MnFeIr4Co2 (Pmmm, no. 47), 1/1 superlattice
functional: PBEsol+DMFT
highest long-lived on-site d-electron moment in the paramagnetic (PM) phase: 1.959 μ_B
instantaneous d-shell moment (maximum over sites): 2.702 μ_B
quasiparticle mass enhancement factor m*/m_b: 2.569